Simulation summary

formula; space group; system; theory; remark; largest eigenvalue of κ_lat (r2SCAN+U, phonon BTE, T = 600 K) [W/m-K]; directionally averaged isotopically pure lattice thermal conductivity κ_lat at 600 K from the Boltzmann transport equation with r²SCAN+U [W/m-K]; r2SCAN+U phonon thermal conductivity in the a direction at 600 K from Boltzmann transport theory [W/m-K]; lattice thermal conductivity along the b axis at 600 K (BTE, r2SCAN+U) [W/m-K]; phonon thermal conductivity in the c direction at 600 K from the BTE with r2SCAN+U force constants [W/m-K]
Ni2Ge3O8; R-3m; temperature: 600; r²SCAN+U; without scattering by spins; 8.11; 6.68; 8.11; 8.11; 3.61